Computed values

- BaLaCu$_2$Ge$_2$ (space group P-3m1): r²SCAN ρ(300 K) 34.9 uOhm cm
- CdCu$_4$S$_4$Se (space group R3m): PET-MAD-S 1.6 (machine-learned potential) (remark: without LO-TO splitting) highest Γ-point phonon frequency 319 cm⁻¹
- Bi$_2$O$_2$S (bismuth oxysulphide) (space group Pnnm), +0.5% uniaxial strain along [001]: GGA-PBEsol E$_{strain}$ 0.175 meV/atom, stress along the uniaxial loading direction (positive for tension) 0.643 GPa
- BaSrZnGe (space group Amm2), on the lattice of BaSrSnGe: HSE density of states N(E) averaged over approximately E$_F$ ± 0.2 eV 0.559 states/eV per atom, mean Fermi speed 2.485 10⁵ m/s
- EuLa$_2$O$_4$I (space group P4/mmm): GGA-PBEsol (remark: without LO-TO splitting) highest Γ-point phonon frequency 513 cm⁻¹
- NbAgCo4 (space group F-43m): PBEsol+DMFT largest paramagnetic-state d-shell local moment at long times 0.438 μ_B, largest unscreened (instantaneous) d-shell local moment 1.758 μ_B, quasiparticle mass enhancement 1.745
- Mg$_4$Si$_3$GeN$_8$ (space group P1): r²SCAN ε(0) 8.4
- NbW$_4$MoC$_6$ (space group P-6m2): revTPSS average volume per atom 10.5 Å^3/atom
- Hf5SnSe12 (space group F222): PET-OMat-S (machine-learned potential) VRH shear modulus G 20.75 GPa, E$_{VRH}$ 53.18 GPa, highest Gamma-point phonon wavenumber of the calculated cell 230.6 cm⁻¹, ν$_H$ 0.281, longitudinal sound velocity v$_l$ (polycrystalline) 3.166 km/s, isotropic aggregate V$_S$ 1.747 km/s
- RuMo$_2$Al (space group Ama2): SCAN (remark: doubtful: it includes the strain energy of another functional's geometry) formation energy -0.26 eV/atom
- MoPt2-type VPt2 (space group Immm): HSE density of states N(E) averaged over approximately E$_F$ ± 0.2 eV 0.483 states/eV per atom, mean Fermi speed 6.626 10⁵ m/s
- Zr2RuRh (space group Fm-3m): HSE density of states N(E) averaged over approximately E$_F$ ± 0.2 eV 0.582 states/eV per atom, mean Fermi speed 5.296 10⁵ m/s
- B2 VRu (space group Pm-3m), -2% biaxial strain in the (111) plane: GGA-PBEsol density of states N(E) averaged over approximately E$_F$ ± 0.2 eV 1.534 states/eV per atom, mean Fermi speed 3.140 10⁵ m/s, E$_{strain}$ 14.27 meV/atom, ⟨σ$_∥$⟩ (tension positive) -9.129 GPa
- YBi3O2S4 (space group Cm): SevenNet-0 (machine-learned potential) highest Gamma-point phonon wavenumber of the calculated cell 449.6 cm⁻¹
- V$_3$Li (space group Cmmm): GGA-PBEsol λ 1.037, electron mean free path at room temperature 2.133 nm
- HgCd$_3$STe$_3$ (space group R3m): HSE conduction-band effective mass 0.08 m_0
- Zr$_2$Ir$_3$Ga$_2$ (space group R-3m): r²SCAN formation energy -0.76 eV/atom
- KNaMg2Sn4O10F2 (space group C2/m): SevenNet-l3i5 (machine-learned potential) (remark: without LO-TO splitting) highest Γ-point phonon frequency 720 cm⁻¹
- Cs$_3$La$_3$Te$_5$S (space group Cm): vdW-DF hole conductivity effective mass (directional harmonic mean) 0.824 m_0
- Zr$_3$IrGa$_5$ (space group P-62m): MS-PBEl average volume per atom 17.3 Å^3/atom
- Cu2ScAlSe4 (space group I-42m): HSE calculated bandgap 2.31 eV
- PdSi$_2$ (space group Fm-3m): HSE12+SOC lowest optical-branch frequency at the BZ center (negative for an imaginary mode) 255.4 cm⁻¹
- Sr2SeF2 (space group I4/mmm): LDA (remark: without LO-TO splitting) highest Γ-point phonon frequency 334 cm⁻¹
- RbMoTeO$_6$ (space group P312), +1% uniaxial strain along [0001]: r²SCAN average volume per atom 17.0 Å^3/atom
- CaAgIn (space group I4/mmm): PET-OMat-S (machine-learned potential) VRH shear modulus G 19.33 GPa, E$_{VRH}$ 50.16 GPa, elastic constant C$_{11}$ 72.59 GPa, elastic constant C$_{12}$ 23.16 GPa, elastic constant C$_{13}$ 26.68 GPa, elastic constant C$_{33}$ 73.12 GPa
- V$_4$MoW$_3$ (space group Fmmm): r²SCAN density of states N(E) averaged over approximately E$_F$ ± 0.4 eV 0.912 states/eV per atom, highest Gamma-point phonon wavenumber of the calculated cell 311.1 cm⁻¹, ΔH$_{mix}$ relative to VMo (Cmmm) and VW (Cmmm) 1.036 meV/atom
- Ag$_2$PtF$_6$ (space group R-3): r2SCAN+SOC (remark: doubtful) conduction-band effective mass 4.06 m_0
- BaZnGa (space group Imm2): PET-OMat-S (machine-learned potential) formation energy -0.33 eV/atom
- Sr$_4$S$_3$Se (space group Pm-3m): GGA-PBEsol conduction-band effective mass 0.39 m_0
- WP (space group P63/mmc), started as NiAs type: HSE (remark: doubtful: it includes the strain energy of another functional's geometry) formation energy -0.36 eV/atom
- In$_3$Al$_2$P$_3$Sb$_2$ (space group R3m): r²SCAN average volume per atom 27.1 Å^3/atom
- TiPt2Se6 (space group P-3m1), at 4 GPa: HISS density of states N(E) averaged over approximately E$_F$ ± 0.2 eV 0.117 states/eV per atom